We ran r2SCAN+U on Ba2TaWO6 [Fm-3m] (T/K = 300) and found that its lattice heat conductivity is 10 W/mK, its monoisotopic lattice thermal conductivity is 10 W/mK, its lattice contribution to the thermal conductivity with 100 nm grains is 7.0 W/mK, its thermal diffusivity of the lattice is 4.2 mm²/s, its CV per unit volume is 2.43 MJ/(m³ K) and its heat-capacity-weighted anharmonic phonon linewidth as a percentage of frequency is 1.4.

When Pt6CuGa [Fm-3m] is calculated with PBEsol with spin–orbit coupling, the maximum phonon energy is 27 meV.

We ran HSE06 with spin–orbit coupling on negative charge carriers (e⁻) in triclinic bismuth niobate and found that its Seebeck coefficient α for a doping density of 1e+18/cm³ at room temperature is -702 μV K⁻¹, its Seebeck coefficient α for a doping density of 1e+19/cm³ at room temperature is -504 μV K⁻¹, its Seebeck coefficient α for a doping density of 1e+20/cm³ at room temperature is -308 μV K⁻¹ and its Seebeck coefficient α for a doping density of 1e+21/cm³ at room temperature is -121 μV K⁻¹.

We ran r2SCAN with spin–orbit coupling on p-type conduction in cesium beryllium phosphate [Pnma] and found that its Seebeck coefficient α for a doping density of 1e+18/cm³ at 900 K is 755 μV K⁻¹, its Seebeck coefficient α for a doping density of 1e+19/cm³ at 900 K is 557 μV K⁻¹, its Seebeck coefficient α for a doping density of 1e+20/cm³ at 900 K is 359 μV K⁻¹ and its Seebeck coefficient α for a doping density of 1e+21/cm³ at 900 K is 165 μV K⁻¹.

When Hg3AsSe4Br [P63mc] is calculated with r2SCAN+rVV10, the root-mean-square displacement of mercury along the c axis at 298 K is 0.224 Å, the root mean square atomic displacement (Hg, ⊥ c, 298 K) is 0.148 Å, the root-mean-square displacement of arsenic along the c axis at 298 K is 0.137 Å, the root mean square atomic displacement (As, ⊥ c, 298 K) is 0.123 Å, the root-mean-square displacement of selenium along the c axis at 298 K is 0.149 Å and the root mean square atomic displacement (Se, ⊥ c, 298 K) is 0.123 Å.

We ran r2SCAN with spin–orbit coupling on p-type conduction in AgSc(SeO4)2 [C2/m] (remark: The holes are so heavy that they may hop rather than move in bands, which the calculation assumes) and found that its maximum PF/τ at room temperature is 7.9 ×10¹⁰ W/(m K² s), its maximum PF/τ at 600 K is 7.2 ×10¹⁰ W/(m K² s) and its maximum PF/τ at 900 K is 5.9 ×10¹⁰ W/(m K² s).

When SmMgPd [P-62m] is calculated with r²SCAN, the maximum phonon energy is 34 meV.

We ran r²SCAN on LiLa(CO3)2 [C2/c] (T/K = 300) and found that its wavenumber below which modes carry 50% of the heat in a polycrystal with 100 nm grains is 64 cm-1 and its wavenumber below which modes carry 90% of the heat in a polycrystal with 100 nm grains is 199 cm-1.